DFT results

DFT-HSE06 gives the O-Ti pair (O_i–Ti_Zr) in baddeleyite (ZrO2) (charge +1, spin 1/2, about C1 symmetry, nucleus: Zr with 8 O at 2.05 to 2.78 Å, 2.78 Å from the atom with the most spin) (remark: the isotropic part lacks core polarization) a ⁹¹Zr anisotropic hyperfine coupling constant b (A∥ = a + 2b) of -1.65 MHz.